Computed values

monoclinic Al3N4Y [Cm] / G0W0 with spin-orbit coupling / calculated E_gap 4.10 eV
rhombohedral Fe7PtSe16 [R-3] / HSE / calculated E_gap 0.00 eV
galenobismutite (Bi2PbS4) / HSE06 with spin-orbit coupling / calculated E_gap 1.11 eV
orthorhombic HgSeSn [Cmme] / r²SCAN+rVV10 / calculated E_gap 0.00 eV
CdAu2SnSe3S [Cm] / HSE / calculated E_gap 0.91 eV
monoclinic BiO7Sr4 [P21] / HSE / calculated E_gap 2.40 eV
triclinic IrO32Sn8W7 [P1] / HSE / calculated E_gap 0.92 eV
Sr8Rh16B16O [C2], no spin / r²SCAN / calculated E_gap 0.00 eV
NaPd3S4 [Pm-3n] / HSE / calculated E_gap 0.00 eV
monoclinic Bi4HfO18Si5 [Pm], no spin / r²SCANh / calculated E_gap 5.03 eV
cubic Cr4GeS8 [F-43m] / HSE / calculated E_gap 0.84 eV
monoclinic AsSbSe3 [P21/c] / HSE / calculated E_gap 1.80 eV
hexagonal rhenium triboride [P-6m2] / r²SCAN / calculated E_gap 0.00 eV
tetragonal BaCdFP [P4/nmm] / HSE / calculated E_gap 1.86 eV
tetragonal LiNdO4Ti [P4/nmm] / DD-r²SCANH (remark: 4f levels left out) / calculated E_gap 4.92 eV
rhombohedral AlO3V [R-3] / HSE / calculated E_gap 3.02 eV
orthorhombic CsEuMo2O8 [Pccm] / HSE / calculated E_gap 3.16 eV
cadmium tin diphosphide chalcopyrite / HSE / calculated E_gap 1.17 eV [measured: band gap 1.16 eV (chalcopyrite, 300 K, direct, undoped)]
Ca2ZrSi4O12 [P21/m] / HSE / calculated E_gap 6.74 eV
Mg2Ag6In [I4/mmm] / r²SCAN / calculated E_gap 0.00 eV
monoclinic B5NdNiO10 [P21/c] / HSE (remark: 4f levels left out) / calculated E_gap 5.22 eV
orthorhombic AgBaSe3Y [Cmcm] / HSE / calculated E_gap 2.11 eV
orthorhombic HeMg6Nb2Rh8 [Fmmm], no spin / r²SCAN / calculated E_gap 0.00 eV
Ga2TeS2 [Cc] / HSE / calculated E_gap 1.34 eV